Calculated properties

## aqueous [Ru(C2H7NO)(H2O)4]³⁺, octahedral, doublet, ligand bound by 1 alcohol OH and 1 amine N, protonated at coordinated alcohol O; ligand, in any protonation state: ethanolamine
ωB97M-V/SMD//B3LYP-D4 with no outer waters results
Wiberg bond order from Ru to the ligand's alcohol OH: 0.41
Wiberg bond order from Ru to the ligand's amine N: 0.51
lowest Wiberg bond order from Ru to water: 0.28
highest Wiberg bond order from Ru to water: 0.41